DFT (PBEsol) run on LaAgTe2 (P212121) finished: atomic volume = 31.2 A^3/atom
hybrid DFT (HSE06) run on CdHgZnSe3 (Cm) finished: calculated energy band gap = 0.97 eV
r2SCAN+D3(BJ) run on CaO8TiV2 (I-4m2, no. 119) finished: atomic volume = 11.7 A^3/atom
DFT (r2SCAN) run on antifluorite magnesium silicide, [001] axis strained by +2.4%, remaining dimensions unchanged finished: strain energy Es = 4.735 meV atom⁻¹, uniaxial stress (+ tensile, − compressive) = 2.932 GPa
Tersoff (force field) run on zinc oxide (P3m1, no. 156), biaxial ε∥ = +2.4%, (0001) plane finished: strain energy Es = 9.354 meV atom⁻¹, ⟨σ∥⟩ (tension positive) = 5.281 GPa
SOGGA run on Ge2Pb5C (Pmm2) finished: formation enthalpy = 0.43 eV atom⁻¹
DFT (r2SCAN) run on Ag2HfSe3 (Imm2) finished: mh* (harmonic average over directions) = 0.559 m_0
PET-OMAD-S (machine-learned potential) run on InAlTe3 (R32) finished: bulk modulus = 52 GPa
LAK run on N2ScTi (R-3m, no. 166) finished: DOS near EF (about ±0.2 eV) = 0.315 states/eV per atom, average electron speed at the Fermi level = 5.909 10⁵ m/s
DFT (r2SCAN) run on Zn2Sn2AsBiSb2 (C2) finished: density ρ = 6.078 g/cm^3, mean nearest-neighbor separation = 2.592 Å, lattice parameter along the a axis = 13.97 Å, lattice parameter b = 6.245 Å, unit-cell parameter c = 6.266 Å, angle between the a and c axes of the conventional cell = 116.5 deg
AM05 run on Al2Cu2Ru (P3m1, no. 156) finished: atomic volume = 14.2 A^3/atom
SOGGA11 run on GaInSrZn2 (Imm2, no. 44) finished: atomic volume = 24.1 A^3/atom